r2SCAN+rVV10 predicts that cluster of 2 Pd atoms on freestanding single-layer MoS2 with one S vacancy per 16 top-layer S sites (minimum-energy surface-parallel geometry) (remark: the flat form isn't level) has a shortest Pd-Pd bond length in the cluster of 2.70 Å, a shortest interatomic distance to S in the surface of 2.30 Å, a Bader net charge on the supported cluster (positive = electron-deficient) of -0.05 e, a net Hirshfeld spin moment of the cluster of 0.0 μ_B and an adhesion energy relative to the free cluster frozen in its supported geometry (positive = bound) of 5.91 eV.